## hafnia (HfO2) in Pca21, Sr_{Hf} center, M_tot = 0 μ_B at q = 0, M_tot = 1 μ_B at q = -1
r²SCAN results
remark: one charge is never the lowest (negative U); this method missed its lab check
transition level ε(0/-1) measured from the VBM: 0.28 eV
transition level ε(0/-1) measured down from the CBM: 4.66 eV

## amorphous SiO2 with 4.1 OH per nm², band of the N-C stretch of CH2 bonded to C and N (mixed with the N-C stretch of CH3 bonded to N; 2 modes per cell) at the reacting site after the step O-H* + O-Hf(NEtMe)3* → (O)2Hf(NEtMe)2* + HNEtMe (earlier: Hf(NEtMe)4 binds at O-H and loses NEtMe as HNEtMe), 1.5 nm² cell
r2SCAN+rVV10 results
remark: not checked against measurements; one small patch, and a learned potential made the glass; the product may have lower forms
per-cell infrared absorption intensity for light polarized normal to the surface: 8.6 km/mol